DFT results

- clean Si(001)-(2×1) under −1.5% biaxial strain, reaction Ge2H6(g) → GeH3* + GeH3* (dissociative adsorption; the two halves go to facing atoms of two dimer rows) at whichever two nearby dimer atoms give the lowest path (bare Si and bare Si), lateral cell area of 2.29 nm²: rev-vdW-DF2//r2SCAN+rVV10 (remark: not checked against measurements) E_ads before reaction (negative = bound) -0.65 eV, reaction energy ΔE, separated reactants → product, at the most favorable site found -2.32 eV